Simulation summary

Task: estimate the WC result for the Cd_Sb defect in Ni2SnSb [Pmmn] (1-in-8 replacement) (remark: doubtful: it includes the strain energy of another functional's geometry).
Answer: substitution energy E_sub 0.66 eV

Q: What does DFT (PBEsol) give for the (100) CaPd4In2 surface [P4_2/mnm] (11.7 Å slab)?
A: The density of states within about 0.2 eV of the Fermi energy is 0.424 states/eV per atom.

Q: What does MS0 give for Sb substituting for Ti in ZrTi2N4 [Cmcm] (12.5% Sb)?
A: The density of states within about 0.4 eV of the Fermi energy is 0.071 states/eV per atom.

Task: estimate the DFT-LDA result for the Sb_Fe defect in fcc Fe (1-in-27 replacement).
Answer: density of states within about 0.4 eV of the Fermi energy 1.644 states/eV per atom, spin polarization around the Fermi energy -23.81 %, net spin magnetic moment per cell 63.11 μ_B and maximum spin magnetic moment on a single atom 2.487 μ_B